First-principles data

| Crystal | Space group | Case | measured | Method | Remark | Result |
|---|---|---|---|---|---|---|
| tetragonal cobalt platinum nickel nitride (CoPtNi2N) | P4/mmm | - | - | PBEsol | not the ground state | density of states within about 0.4 eV of the Fermi level 1.410 states/eV per atom; shear modulus (Hill average) 85.97 GPa; Young's modulus (Hill average) 231.9 GPa; elastic constant C11 389.6 GPa; elastic constant C12 178.0 GPa; elastic constant C13 188.7 GPa |
| hexagonal Ca-Ni compound CaNi | P63/mmc | - | - | r2SCAN | - | volume 21.7 Å³ per atom |
| NiAuSn | I4/mmm | -1.5% uniaxial strain along [100] | - | PBEsol+DMFT | - | largest lasting moment of a d shell in the paramagnet 0.125 μB; largest instantaneous moment of a d shell 0.970 μB; mass enhancement of the quasiparticles 1.373 |
| orthorhombic HgCd3S3Se | Amm2 | - | - | PBEsol | - | bulk modulus 58 GPa |
| tetragonal MgBa2S2Br2 | I4/mmm | (100) in-plane biaxial strain of -2% | - | PBEsol | without LO-TO splitting | top optical phonon 429 cm⁻¹ |
| Rb2CdF2Cl2 | I4/mmm | at 1.5 GPa | - | PET-MAD-S 1.6+D3(BJ) (machine-learned potential) | without LO-TO splitting | top optical phonon 372 cm⁻¹ |
| tetragonal Al4NP2Sb | P-4m2 | (110) in-plane biaxial strain of -1.6% | - | HSE06 | - | calculated band gap 0.86 eV |
| Zn6TiO8 | Fm-3m | - | - | HSE06+BSE | - | refractive index at 589 nm with excitons 2.199 |
| tetragonal PbSi4C5 | I-4 | - | - | PET-OMAD-S (machine-learned potential) | - | shear modulus (Hill average) 139.5 GPa; Young's modulus (Hill average) 335.4 GPa; elastic constant C11 339.7 GPa; elastic constant C12 98.28 GPa; elastic constant C13 124.0 GPa; elastic constant C33 315.8 GPa |
| anti-NiAs-type NbN | - | uniaxial strain ε = -0.8% along [0001] | unstrained NbN (δ, cubic, Fm-3m): band gap 0 eV (a metal, no gap) | HSE12 | - | calculated band gap 0.00 eV |
| MoPtGe | P21/m | - | - | PBEsol | - | energy of formation -0.22 eV per atom |
| hexagonal Ba2Zn2SiAl | P-6m2 | - | - | PET-MAD-S 1.6 (machine-learned potential) | - | bulk modulus 38 GPa |